Computed values

r2SCAN meta-GGA gives missing O atom with F added, near the boundary of amorphous Al2O3 on amorphous In3GaZn2O8 (5.2 Å into the amorphous Al2O3 from interface 1) (remark: one site in one model; a nearby site is lower; a lower state of another sort isn't counted; a lower structure may be missing; not checked against measurements) a binding energy (positive if bound) relative to interstitial F 4.8 Å into the amorphous Al2O3, Fermi level at the VBM of amorphous In3GaZn2O8 of 2.10 eV, an Eb (positive if bound) vs. interstitial F 4.8 Å into amorphous Al2O3, EF at mid-gap of amorphous In3GaZn2O8 of 2.10 eV and a binding energy relative to interstitial F 4.8 Å into amorphous Al2O3, bound positive, Fermi level at the amorphous In3GaZn2O8 conduction band edge of 2.10 eV.